1. a-HfO2 with 6.7 F/nm², ligand transfer F* + SnCl4 → Cl* + SnFCl3, which hands Cl to a top Hf atom (originally bonded to 5 F and 1 O), 1.19 nm² surface cell: transition-state theory on HSE06-D3(BJ)//r²SCAN+rVV10 (remark: r2SCAN+rVV10 missed its lab check on barriers; a higher saddle may lie on the way; a lower path may exist; one patch of a glass that a learned potential made; the barrier may be largely the molecule's release from another site; the products lie above the transition state; the surface is metastable, as it has a lower form) log10 of the rate of crossing the barrier in s⁻¹ (from the gas at 1 Torr, per free site, 250 °C) 2.3, log10 of the rate of crossing the barrier in s⁻¹ (from the gas at 1 Torr, per free site, 350 °C) 1.9, log10 of the rate constant of crossing the barrier in s⁻¹ (from the adsorbed state, 150 °C) 1.0, log10 of the rate constant of crossing the barrier in s⁻¹ (from the adsorbed state, 250 °C) 3.1, log10 of the rate constant of crossing the barrier in s⁻¹ (from the adsorbed state, 350 °C) 4.6
2. H-terminated Si(001)-(2×1) with rebonded SB steps, reaction Si3H8(g) + H* → SiH3* + Si2H6(g) (exchange with a surface group; the molecule's Si atom gives one of its own H atoms to the leaving group, and takes the surface's) at a surface Si atom that is rebonded to a step, 4.73 nm² surface cell: transition-state theory on ωB97M-V//r²SCAN+rVV10 with a CCSD(T) cluster correction (remark: not checked against measurements; a lower path may exist) log10 of the rate of crossing the barrier in s⁻¹ (from the gas at 1 Torr, per free site, 400 °C) -10.2, log10 of the rate of crossing the barrier in s⁻¹ (from the gas at 1 Torr, per free site, 600 °C) -7.5, log10 of the rate of crossing the barrier in s⁻¹ (from the gas at 1 Torr, per free site, 800 °C) -5.8, log10 of the rate of crossing the barrier in s⁻¹ (from the gas at 1 Torr, per free site, 1000 °C) -4.6, log10 of the rate constant of crossing the barrier in s⁻¹ (from the adsorbed state, 400 °C) -2.4, log10 of the rate constant of crossing the barrier in s⁻¹ (from the adsorbed state, 600 °C) 1.0
3. OH-functionalized amorphous SiO2 at 4.1 OH/nm², etch step (*O)2Si(OH)2 + H3PO4(g) → (*O)Si(OH)2(OPO(OH)2) + *OH (H3PO4 breaking the Si-O back bond; once the site has reacted with 1 H2O), reacting Si initially has O nearest neighbors at 1.61, 1.63, 1.63 and 1.63 Å and loses its bond to the one at 1.63 Å, 1.45 nm² cell: transition-state theory on HSE06-D3(BJ)//r²SCAN+rVV10 with a ωB97M-V cluster correction (remark: r2SCAN+rVV10 missed its lab check on barriers; a higher saddle may lie on the way; one patch of a glass that a learned potential made; one site of one small amorphous model; the surface is metastable, as it has a lower form) log10 of the rate of crossing the barrier in s⁻¹ (from the gas at 1 Torr, per free site, 250 °C) 1.1, log10 of the rate of crossing the barrier in s⁻¹ (from the gas at 1 Torr, per free site, 600 °C) 0.3, log10 of the rate constant of crossing the barrier in s⁻¹ (from the adsorbed state, 25 °C) -7.0, log10 of the rate constant of crossing the barrier in s⁻¹ (from the adsorbed state, 250 °C) 1.3, log10 of the rate constant of crossing the barrier in s⁻¹ (from the adsorbed state, 600 °C) 5.7
4. clean Si(001)-2×1, reaction SiHCl3(g) → SiCl3* + H* (dissociative adsorption) at the two atoms of one dimer (bare Ge and bare Ge), 2.36 nm² cell: transition-state theory on RPBE//r²SCAN+rVV10 (remark: r2SCAN+rVV10 missed its lab check on barriers) log10 of the rate of crossing the barrier in s⁻¹ (from the gas at 1 Torr, per free site, 400 °C) -5.4, log10 of the rate of crossing the barrier in s⁻¹ (from the gas at 1 Torr, per free site, 600 °C) -3.9, log10 of the rate of crossing the barrier in s⁻¹ (from the gas at 1 Torr, per free site, 800 °C) -2.8, log10 of the rate of crossing the barrier in s⁻¹ (from the gas at 1 Torr, per free site, 1000 °C) -2.1
5. H-terminated Ge(001)-(2×1) except at the reaction site, reaction SiH2Cl2(g) → SiH2Cl* + Cl* (dissociative adsorption) at the two atoms of one dimer (bare Ge and bare Ge), 2.56 nm² surface cell: transition-state theory on rev-vdW-DF2//r²SCAN+rVV10 (remark: r2SCAN+rVV10 missed its lab check on barriers) log10 of the rate of crossing the barrier in s⁻¹ (from the gas at 1 Torr, per free site, 300 °C) 0.1, log10 of the rate of crossing the barrier in s⁻¹ (from the gas at 1 Torr, per free site, 400 °C) 0.3, log10 of the rate of crossing the barrier in s⁻¹ (from the gas at 1 Torr, per free site, 500 °C) 0.5, log10 of the rate constant of crossing the barrier in s⁻¹ (from the adsorbed state, 300 °C) 7.8, log10 of the rate constant of crossing the barrier in s⁻¹ (from the adsorbed state, 400 °C) 8.3, log10 of the rate constant of crossing the barrier in s⁻¹ (from the adsorbed state, 500 °C) 8.8
6. Si(001)-(2×1) with spectator H adatoms and a single Sb atom buried directly below the reaction site, reaction Si2H6(g) → SiH3* + SiH3* (dissociative adsorption) at the two atoms of one dimer (bare Si and bare Si), 2.36 nm² surface cell: transition-state theory on HSE06-D3(BJ)//r²SCAN+rVV10 (remark: r2SCAN+rVV10 missed its lab check on barriers; a lower path may exist) log10 of the rate of crossing the barrier in s⁻¹ (from the gas at 1 Torr, per free site, 400 °C) -5.4, log10 of the rate of crossing the barrier in s⁻¹ (from the gas at 1 Torr, per free site, 600 °C) -3.7, log10 of the rate of crossing the barrier in s⁻¹ (from the gas at 1 Torr, per free site, 800 °C) -2.5, log10 of the rate of crossing the barrier in s⁻¹ (from the gas at 1 Torr, per free site, 1000 °C) -1.7, log10 of the rate constant of crossing the barrier in s⁻¹ (from the adsorbed state, 400 °C) 0.6, log10 of the rate constant of crossing the barrier in s⁻¹ (from the adsorbed state, 600 °C) 3.2
7. β-Si3N4(0001) with 6.0 NH2 and 6.0 NH per nm², etch step (*N)2(*NH)SiF + HF(g) → (*N)2SiF2···*NH2 (HF adding across the Si-N back bond (to *NH); biaxially strained by +4%), 1.62 nm² cell: transition-state theory on HSE06-D3(BJ)//r²SCAN+rVV10 with a ωB97M-V cluster correction (remark: r2SCAN+rVV10 missed its lab check on barriers; a higher saddle may lie on the way) log10 of the rate of crossing the barrier in s⁻¹ (from the gas at 1 Torr, per free site, 250 °C) -4.0, log10 of the rate of crossing the barrier in s⁻¹ (from the gas at 1 Torr, per free site, 600 °C) -1.5, log10 of the rate constant of crossing the barrier in s⁻¹ (from the adsorbed state, 25 °C) -9.6, log10 of the rate constant of crossing the barrier in s⁻¹ (from the adsorbed state, 250 °C) -0.2, log10 of the rate constant of crossing the barrier in s⁻¹ (from the adsorbed state, 600 °C) 4.9
8. bare anatase TiO2(101), etch step *TiF + HF(g) → *TiF-F + H (on 1 O) (HF splitting its H-F bond; once the site has reacted with 1 HF), 1.16 nm² cell: transition-state theory on ωB97M-V//r²SCAN+rVV10 (remark: not checked against measurements) log10 of the rate of crossing the barrier in s⁻¹ (from the gas at 1 Torr, per free site, 250 °C) -2.1, log10 of the rate of crossing the barrier in s⁻¹ (from the gas at 1 Torr, per free site, 600 °C) -0.3, log10 of the rate constant of crossing the barrier in s⁻¹ (from the adsorbed state, 25 °C) -6.9, log10 of the rate constant of crossing the barrier in s⁻¹ (from the adsorbed state, 250 °C) 1.7, log10 of the rate constant of crossing the barrier in s⁻¹ (from the adsorbed state, 600 °C) 6.3
9. InF3(01-12), ligand transfer F* + SiCl4 → Cl* + SiFCl3, which hands Cl to a top In atom (originally bonded to 6 F), 1.17 nm² cell: transition-state theory on ωB97M-V//r²SCAN+rVV10 (remark: r2SCAN+rVV10 missed its lab check on barriers) log10 of the rate of crossing the barrier in s⁻¹ (from the gas at 1 Torr, per free site, 150 °C) 1.9, log10 of the rate of crossing the barrier in s⁻¹ (from the gas at 1 Torr, per free site, 250 °C) 1.8, log10 of the rate of crossing the barrier in s⁻¹ (from the gas at 1 Torr, per free site, 350 °C) 1.8, log10 of the rate constant of crossing the barrier in s⁻¹ (from the adsorbed state, 150 °C) 8.2, log10 of the rate constant of crossing the barrier in s⁻¹ (from the adsorbed state, 250 °C) 8.9, log10 of the rate constant of crossing the barrier in s⁻¹ (from the adsorbed state, 350 °C) 9.5
10. hydrogen-terminated 4H-SiC (000-1) with bilayer-height steps, reaction CH3(g) + H* → CH4(g) (abstraction by a radical) at a surface Si atom at a step's edge, 2.62 nm² surface cell: transition-state theory on rev-vdW-DF2//r²SCAN+rVV10 (remark: r2SCAN+rVV10 missed its lab check on barriers) log10 of the rate of crossing the barrier in s⁻¹ (from the gas at 1 Torr, per free site, 1100 °C) 4.3, log10 of the rate of crossing the barrier in s⁻¹ (from the gas at 1 Torr, per free site, 1350 °C) 4.4, log10 of the rate of crossing the barrier in s⁻¹ (from the gas at 1 Torr, per free site, 1600 °C) 4.5
11. pristine tetragonal SrTiO3(001) with SrO termination, etch step CF3I(g) → CF3 (on 1 O and 2 Sr) + I (on 2 Sr) (CF3I breaking its C-I bond), 1.21 nm² surface cell: transition-state theory on rev-vdW-DF2//r²SCAN+rVV10 (remark: not checked against measurements) log10 of the rate of crossing the barrier in s⁻¹ (from the gas at 1 Torr, per free site, 250 °C) -6.0, log10 of the rate of crossing the barrier in s⁻¹ (from the gas at 1 Torr, per free site, 600 °C) -2.7, log10 of the rate constant of crossing the barrier in s⁻¹ (from the adsorbed state, 25 °C) -14.5, log10 of the rate constant of crossing the barrier in s⁻¹ (from the adsorbed state, 250 °C) -2.8, log10 of the rate constant of crossing the barrier in s⁻¹ (from the adsorbed state, 600 °C) 3.5